Computed values

orthorhombic LaAg4Zn (space group Cmmm) by LDA → density of states within about 0.2 eV of the Fermi level 0.623 states/eV per atom
orthorhombic PdCd (space group Pnma) by TM → density of states within about 0.2 eV of the Fermi level 0.409 states/eV per atom
alpha-Li2O, ε_biax = -1.5% in the (110) plane by LDA → calculated band gap 5.0 eV [experiment: unstrained Li2O (Fm-3m): band gap 8.0 eV (single crystal)]
rhombohedral Ga2Al2As3Bi (space group R3m) by PET-OMAD-S (machine-learned potential) → elastic constant C44 26.41 GPa, Poisson's ratio (Hill average) 0.282, longitudinal speed of sound in a polycrystal 4.286 km/s, transverse speed of sound in a polycrystal 2.362 km/s, elastic Debye temperature 268.9 K
cubic PdAg3 (space group Pm-3m) by HISS (remark: doubtful) → density of states within about 0.2 eV of the Fermi level 0.196 states/eV per atom
orthorhombic TcPd2PtO6 (space group Cmmm) by LDA → density of states within about 0.2 eV of the Fermi level 0.627 states/eV per atom
C2HgN2 (space group I-42d), at 0.5 GPa by HSE06+D3(BJ) → calculated smallest direct gap 6.382 eV
K3NaTe4O10 (space group Pm) by AM05 → volume 22 Å³ per atom